Calculated properties

optB88-vdW//rev-vdW-DF2 predicts that cyclo[CCH2CHCHCHCHCH2CH]* on Al/Cu-terminated θ CuAl2 (101) (remark: the same calculation in rev-vdW-DF2 missed its lab check; the surface itself rearranges) has an E_form using CH4 gas and H2 gas as references of 8.50 eV.